Calculated properties

AgBiSiSe<sub>4</sub> (C2), C2 order / WC (remark: doubtful: it includes the strain energy of another functional's geometry) / E<sub>f</sub> -0.23 eV per atom
TiTaNiCu<sub>2</sub> (P4/nmm) / DFT (PBEsol) / average volume per atom 13.4 Å^3/atom